First-principles data

Formula & Case & Method & Remark & Result \\
\hline
the reaction Ti(CH2)(CH3)* → Ti(CH3)* + CH2* on Si/Ti-terminated Ti5Si3(0001) & - & harmonic transition-state theory on rev-vdW-DF2 & this method missed its lab check on barriers; the program warned about an electronic state & log10(k$_{f}$/s⁻¹) at 200 °C 12.3; log10(k$_{f}$/s⁻¹) at 300 °C 12.4; log10(k$_{f}$/s⁻¹) at 400 °C 12.5; log10(k$_{rev}$/s⁻¹) at 300 °C, per site at unit coverages 9.4 \\
loss of one H atom from adsorbed HCOOH to the Ru(0001) surface, leaving HCOO* and H*, at a CH$_{2}$CHCHCH$_{2}$ precoverage of 2.0 per nm² & slab cell with a surface area of 1.02 nm² & harmonic transition-state theory on r2SCAN+rVV10//rev-vdW-DF2 & the same calculation in rev-vdW-DF2 missed its lab check on clean surfaces' barriers & log10(k$_{f}$/s⁻¹) at 200 °C 13.0; log10(k$_{f}$/s⁻¹) at 300 °C 13.1; log10(k$_{f}$/s⁻¹) at 400 °C 13.1; log10(k$_{rev}$/s⁻¹) at 300 °C, per site at unit coverages 2.6 \\
reaction Cu(P(CH3)3)(Cp)* → Cu(Cp)* + P(CH3)3* on Al-terminated θ-CuAl2(001) precovered with 2.7 CH3CH(CH2)CH3 per nm² & slab cell with a surface area of 1.83 nm² & harmonic transition-state theory on optB88-vdW//rev-vdW-DF2 & the same calculation in rev-vdW-DF2 missed its lab check on clean surfaces' barriers; the surface itself rearranges; a bond is so stretched that an adsorbate may be little more than its pieces; the layer rearranges into a higher form than its reference, and a lower one may exist; the search may have missed a lower arrangement of the layer; may be too fast, as any rise to the separated fragments isn't counted & log10(k$_{f}$/s⁻¹) at 200 °C 8.8; log10(k$_{f}$/s⁻¹) at 300 °C 9.5; log10(k$_{f}$/s⁻¹) at 400 °C 10.0 \\
reaction Si2H6* → 2 SiH3* on Si-terminated tetragonal WSi2(112) precovered with 4.0 N(CH3)2 per nm² & slab cell with a surface area of 1.24 nm² & harmonic transition-state theory on rev-vdW-DF2 & this method missed its lab check on clean surfaces' barriers; DFT didn't follow the whole path & log10(k$_{f}$/s⁻¹) at 200 °C -2.4; log10(k$_{f}$/s⁻¹) at 300 °C -0.2; log10(k$_{f}$/s⁻¹) at 400 °C 1.3; log10(k$_{rev}$/s⁻¹) at 300 °C, per site at unit coverages -3.6; log10(s$_{r}$) at 300 °C, with s$_{r}$ the reactive sticking coefficient without blocking by the layer -12.9 \\